compound; case; method; r(Cl-O) (center to ligand) [Å]; O–Cl–O valence angle [°]
gaseous ClO2⁺; singlet, cation of: chlorine dioxide; ωB97X-D3(BJ); 1.393; 121